## orthorhombic ordered Al2Hf0.5Ti0.5O5 [Amm2], +1.2% biaxial strain in the (001) plane
r²SCAN results
longest O–X distance (X = first-shell neighbor): 2.248 Å

## orthorhombic KTiOSe [Pmm2], -0.75% biaxial strain in the (100) plane
PBEsol results
longest O–X distance (X = first-shell neighbor): 1.914 Å
(100) out-of-plane strain: 0.393 %

## monoclinic Ta3SbO10 [Pm], -1.6% uniaxial strain along [100]
PBEsol results
longest O–X distance (X = first-shell neighbor): 2.041 Å

## orthorhombic ordered Hf0.25Zr0.75O2 [Amm2], at 5 GPa
PBE results
longest O–X distance (X = first-shell neighbor): 2.080 Å
(V − V_0)/V_0: -2.805 %

## triclinic LuAgV4O12 (lutetium silver vanadium oxide) [P-1], -0.5% biaxial strain in the (001) plane
PBEsol results
longest O–X distance (X = first-shell neighbor): 2.016 Å
(001) out-of-plane strain: 0.295 %

## monoclinic Li4NbCu3O8 (lithium niobium copper oxide) [C2/m], +1.5% biaxial strain in the (001) plane
PBEsol results
longest O–X distance (X = first-shell neighbor): 2.188 Å
(001) out-of-plane strain: -0.849 %

## orthorhombic ordered Sn0.5Ge0.5O2 [Cmmm], +1% biaxial strain in the (001) plane
PBE results
longest O–X distance (X = first-shell neighbor): 2.133 Å
(001) out-of-plane strain: -0.648 %

## orthorhombic Ta2O5 (tantalum(V) oxide) [Cmmm], +1.2% biaxial strain in the (010) plane
PBEsol results
longest O–X distance (X = first-shell neighbor): 2.179 Å
(010) out-of-plane strain: -0.722 %